{"compound": "bare Ru(0001)", "system": "(1-ethyl-1,4-cyclohexadiene)(ethylbenzene)ruthenium adsorbed on a full inhibitor layer of butylphosphonic acid (bound by BuPO3H2 → PC4H10O3* + ½ H2; 5.7 per nm²), less one molecule per cell,, 1.57 nm² cell", "method": "r²SCAN+rVV10", "remark": "the reference layer relaxed to a lower form", "closest-contact distance r_min from adsorbate H to inhibitor H [Å]": 2.04, "precursor Ru height relative to the top of the undisturbed layer (highest heavy atom) [Å]": 1.8, "total Bader charge of the adsorbed molecule [e]": 0.02}
{"compound": "clean copper (111) surface", "system": "bis(ethylcyclopentadienyl)ruthenium adsorbed on a full inhibitor layer of ethanol (bound by EtOH → C2H5O* + ½ H2; 4.7 per nm²), 1.48 nm² cell", "method": "r²SCAN+rVV10", "closest-contact distance r_min from adsorbate H to inhibitor H [Å]": 2.25, "precursor Ru height relative to the top of the undisturbed layer (highest heavy atom) [Å]": 3.6, "total Bader charge of the adsorbed molecule [e]": 0.01}